First-principles data

[PBE] ZrSnTe10, 2D sheet (remark: doubtful: the cell and its end members may not have kept one structure): ΔE_mix vs. isostructural 2D ZrTe5 and 2D SnTe5 = 9.020 meV per atom